Computed values

Task: estimate the DFT (r2SCAN) result for tetragonal AuPdGdSi2 [I-4m2, #119].
Answer: field gradient Vzz (Si) -0.68 ×10²¹ V/m² and field gradient's asymmetry (Si) 0.53

Task: estimate the DFT (r2SCAN) result for TaNiIrPt [I-4m2].
Answer: field gradient Vzz (Pt) 10.4 ×10²¹ V/m² and field gradient's asymmetry (Pt) 0.00

Task: estimate the DFT (r2SCAN) result for tetragonal ZnPtPdMn [I-4m2, #119].
Answer: field gradient Vzz (Pt) 12.4 ×10²¹ V/m² and field gradient's asymmetry (Pt) 0.00

Q: What does DFT (r2SCAN) give for orthorhombic AuPdRhZr [Pmmm, #47]?
A: The field gradient Vzz (Au) is 9.14 ×10²¹ V/m² and the field gradient's asymmetry (Au) is 0.98.